MgScGa in F-43m, (110) surface, 9.0 Å film; DFT-r2SCAN; surface energy: 1.15 J/m^2
Hf5TiN5 in C2/m, (100) surface, 4.7 Å film; HSEsol (remark: doubtful: it includes the strain energy of another functional's geometry); surface energy: 3.40 J/m^2
TaNi2Ga in Fm-3m, (110) surface, 8.4 Å film; DFT-PBEsol; surface energy: 2.17 J/m^2
LaRhGe in C2/m, (001) surface, 10.4 Å film; r2SCAN+SOC; surface energy: 0.86 J/m^2
Ti4CuZn in P4/mmm, (110) surface, 10.3 Å film; DFT-HSE06 (remark: doubtful: it includes the strain energy of another functional's geometry); surface energy: 2.21 J/m^2
In3BiSe6 (010) in No. 11, slab thickness = 4.1 Å; MACE-MPA-0+D3(BJ) (machine-learned potential); surface energy: 0.37 J/m^2
Ti2Nb2C3N in R-3m, (11-20) surface, 6.2 Å film; SevenNet-0 (machine-learned potential); surface energy: 2.68 J/m^2
PdRhIr (10-10) in No. 164, slab thickness = 4.7 Å; DFT-PBEsol; surface energy: 2.55 J/m^2
IrTi3O (110) in No. 63, slab thickness = 8.6 Å; HSE12s (remark: doubtful: it includes the strain energy of another functional's geometry); surface energy: 2.35 J/m^2
Cu2CaAs2 (100) in No. 129, slab thickness = 4.1 Å; r2SCAN+SOC (remark: doubtful: it includes the strain energy of another functional's geometry); surface energy: 0.68 J/m^2
SnGeSe4 (101) in No. 112, slab thickness = 15.1 Å; DFT-r2SCAN; surface energy: 0.28 J/m^2
Zn2MgS3 (100) in No. 119, slab thickness = 3.8 Å; r2SCAN+D4 (remark: doubtful: it includes the strain energy of another functional's geometry); surface energy: 0.58 J/m^2